crystal, system, method, remark, initial-state O 1s binding energy relative to the average for oxygen in the defect-free film [eV], defect-induced initial-state shift in the O 1s binding energy of the same atom [eV]
low-density a-InGaZnO4 model with ρ = 5.53 g·cm⁻³, "O atom (bonded to 1 In, 1 Ga and 1 Zn; 2.87 Å from the defect) at an O vacancy holding one H (charge -1; as H on metal; the missing O was bonded to 2 In and 1 Ga; nearest metals In at 1.9 Å, Ga at 1.9 Å, In at 2.1 Å, Zn at 3.9 Å and Zn at 3.9 Å)", r²SCAN, "not checked against measurements; a learned potential made the glass; metals trap two of the electrons, and in HSE06 such forms are almost never as stable as charge +1; without the cell's charged background, about 0.2 eV higher per unit of positive charge; with the core hole its sign may differ", 0.16, -0.14